Zr₂PbO₂ (I4/mmm) | optB88-vdW | volume: 16.5 Å^3/atom
Ga₂AlB₂N₅ (Cm) | HSE06 | volume: 8.8 Å^3/atom
Mg₃BeS₂Se₂ (R3m) | PBEsol | elastic stiffness c13: 39.32 GPa | elastic stiffness c33: 115.8 GPa | elastic stiffness c44: 11.29 GPa | Poisson's ratio (Hill): 0.374 | isotropic aggregate VP: 5.198 km/s | speed of sound (shear waves, polycrystal): 2.331 km/s
MgPt₆Zn (Fm-3m) | rSCAN | volume: 15.0 Å^3/atom
AgPtPd₂ (P4/mmm) | HSE06 (remark: doubtful: it includes the strain energy of another functional's geometry) | ΔHf: -0.05 eV/atom
GaBr₂I (P-1) | LDA | hole conductivity effective mass (directional harmonic mean): 0.706 m₀ | polycrystalline shear modulus in the Voigt-Reuss-Hill approximation: 6.07 GPa | Hill-averaged Young's modulus: 15.66 GPa | Poisson's ratio (Hill): 0.290
In₂PSb (Pmc2₁) | r2SCAN0 | calculated minimum direct band gap: 1.344 eV
Li₂Mg₂TlGaO₆ (C2), +1.5% biaxial strain in the (001) plane, other dimensions held | r2SCAN | lowest zone-centre optic mode frequency (negative when imaginary): 117.2 cm⁻¹ | mean electronic dielectric constant ε∞: 4.061 | directionally averaged long-wavelength refractive index: 2.015